formula & symmetry & system & theory & remark & energy of substitution [eV] \\
\hline
6R-tantalum diselenide & - & point defect Bi$_\text{Se}$ (site 1 of 4), 1 out of 16 & PET-OMat-S (machine-learned potential) & doubtful: it includes the strain energy of another functional's geometry & 1.79 \\
MoW$_{2}$Se$_{2}$Te$_{4}$ & P$\bar{6}$m2 & point defect Fe$_\text{Mo}$, 1 out of 4 & rVV10 & - & 2.02 \\
InGa5P6 & R3 & Si substituting for In, 1 in 4 & PBEsol & doubtful & 0.77 \\
B1 cadmium(II) oxide & - & point defect W$_\text{Cd}$, 1 out of 16 & r2SCAN & - & 1.07 \\